We ran r²SCAN with HSE06 band edges on iridium incorporated on the zirconium sublattice (IrZr) in ZrO2 [#137] (remark: spin-orbit coupling matters here, and is left out; less sure for a partly filled d or f shell; the host's gap may be too narrow) and found that its transition level above valence band (0/-1) is 3.44 eV, its transition level below conduction band (0/-1) is 2.27 eV, its transition level above valence band (-1/-3) is 3.67 eV and its transition level below conduction band (-1/-3) is 2.04 eV.
When vanadium incorporated on the hafnium sublattice in HfO2 [#29] is calculated with DD-RSH-CAM (remark: less sure for a partly filled d or f shell; a charge may not be stable; the carriers may be the host's own; this method missed its lab check), the transition level above valence band (-2/-3) is 6.83 eV and the transition level below conduction band (-2/-3) is 0.27 eV.
When interstitial P in α-Ga2O3 [R-3c] is calculated with r²SCAN with HSE06 band edges (remark: a lower state may be missing; an unsure finite-size correction; the host's gap may be too narrow), the transition level above valence band (+5/+3) is 2.19 eV, the transition level below conduction band (+5/+3) is 2.44 eV, the transition level above valence band (+3/+1) is 3.93 eV and the transition level below conduction band (+3/+1) is 0.71 eV.
When a silicon interstitial (Si_i) in GaN is calculated with r²SCAN with HSE06 band edges (remark: a lower state may be missing; the host's gap may be too narrow), the transition level above valence band (+2/0) is 2.85 eV and the transition level below conduction band (+2/0) is 0.36 eV.
We ran HSE06 on (CO)_S in free-standing monolayer 2H-MoS2 (remark: such values missed their lab check) and found that its transition level above valence band (+1/0) is -0.03 eV, its transition level below conduction band (+1/0) is 2.25 eV, its transition level relative to the vacuum level (+1/0) is -6.40 eV, its transition level above valence band (0/-1) is 1.43 eV, its transition level below conduction band (0/-1) is 0.79 eV and its transition level relative to the vacuum level (0/-1) is -4.95 eV.
When Pb on W's site in free-standing monolayer 2H-WS2 is calculated with HSE06 (remark: the same atoms are lower as another defect; such values missed their lab check), the transition level above valence band (+1/0) is 0.35 eV, the transition level below conduction band (+1/0) is 2.02 eV, the transition level relative to the vacuum level (+1/0) is -5.77 eV, the transition level above valence band (0/-1) is 1.25 eV, the transition level below conduction band (0/-1) is 1.11 eV and the transition level relative to the vacuum level (0/-1) is -4.86 eV.
When a titanium interstitial (Ti_i) in ordered Hf0.5Zr0.5O2 [#2] (ordered alloy) is calculated with DD-RSH-CAM (remark: a lower state may be missing; less sure for a partly filled d or f shell; this method missed its lab check), the transition level above valence band (+4/+3) is 2.93 eV, the transition level below conduction band (+4/+3) is 3.59 eV, the transition level above valence band (+3/+2) is 3.99 eV, the transition level below conduction band (+3/+2) is 2.53 eV, the transition level above valence band (+2/+1) is 4.85 eV and the transition level below conduction band (+2/+1) is 1.67 eV.
We ran HSE06 on substrate-free 1L black phosphorus (phosphorene) with one adsorbed K atom (remark: depends on the cell's size; such values missed their lab check) and found that its transition level above valence band (+1/0) is 1.09 eV, its transition level below conduction band (+1/0) is 0.50 eV, its transition level relative to the vacuum level (+1/0) is -4.37 eV, its transition level above valence band (0/-1) is 1.81 eV, its transition level below conduction band (0/-1) is -0.22 eV and its transition level relative to the vacuum level (0/-1) is -3.65 eV.